Calculated properties

Crystal & Space group & Case & Functional & Result \\
\hline
cubic perovskite MnRbCl$_3$ & - & (210)-oriented surface, outermost layer a half-occupied layer of RbCl, subsurface MnCl$_2$ & r2SCAN+U & displacement of surface chlorine atoms away from the middle of the slab 0.04 Å; displacement of surface rubidium atoms away from the middle of the slab -0.30 Å \\
Nb$_4$CrS$_8$ & P6$_3$/mmc & (0001)-oriented surface, outermost layer a half-occupied layer of Cr, subsurface 4 S & DFT-r2SCAN & average surface stress (f$_{xx}$ + f$_{yy}$)/2 (positive in tension) -0.5 N/m \\
K$_3$HSe$_2$O$_8$ & C2/c & (001)-oriented surface, outermost layer a half-occupied layer of K, subsurface K and 2 O, from the bulk band edges & DFT-r2SCAN & E$_{vac}$ − E$_{CBM}$ 1.37 eV \\
SmTe$_2$ & P4/nmm & (100)-oriented surface, outermost layer SmTe$_2$, subsurface SmTe$_2$ & r2SCAN+rVV10 & average surface stress (f$_{xx}$ + f$_{yy}$)/2 (positive in tension) 0.8 N/m \\